Compound; Symmetry; System; Functional; Remark; Result; measured
monoclinic K2CeCu2S4; C2/m, no. 12; -; r2SCAN; -; "density 3.88 g/cm³; energy above competing phases -9 meV/atom; cohesive energy 4.19 eV/atom"; -
cubic Tb4Zn3Al; Im-3m, no. 229; -; r2SCAN; -; volume 23 Å³/atom; -
Sr4Zn3Ge; Amm2; spin-orbit: if heavy; r2SCAN; -; resistivity at 300 K of a square wire 8 nm wide in r2SCAN, with any correction for spin-orbit coupling 48.4 μΩ cm; -
trigonal Li2BaMnV2O8; P-3, no. 147; -; Boltzmann equation in r2SCAN+U; without scattering by spins; "ratio of the lattice thermal conductivity in r2SCAN+U at 300 K in the best direction to that in the worst 1.15; lattice thermal conductivity in r2SCAN+U at 300 K in the worst direction 2.81 W/(m K); mean lattice thermal conductivity at 300 K by the Boltzmann equation in r2SCAN+U 3.10 W/(m K)"; -
orthorhombic MgFeGaO4; Imma, no. 74; -; r2SCAN; -; bulk modulus 179 GPa; -
sodalite-type tetracalcium trialuminate; -; -; r2SCAN; -; "density 2.59 g/cm³; energy above competing phases 38 meV/atom; cohesive energy 6.19 eV/atom"; density = 2.5 g/cm³ (sodalite type, single crystal, directly measured density)
triclinic ScTe5; P-1, no. 2; -; r2SCAN; -; bulk modulus 19 GPa; -
Zr3Cu4Si4; Immm; -; r2SCAN; -; "plasma energy in r2SCAN 3.46 eV; resistivity at 300 K of a square wire 8 nm wide in r2SCAN 50.9 μΩ cm; phonon-limited resistivity at 77 K by Ziman's formula in r2SCAN 7.26 μΩ cm; Drude lifetime of the electrons at 300 K in r2SCAN 8.9 fs; rise of the phonon-limited resistivity with temperature at 300 K in r2SCAN 0.370 % per K; ratio of the highest to the lowest resistivity by direction 1.64"; -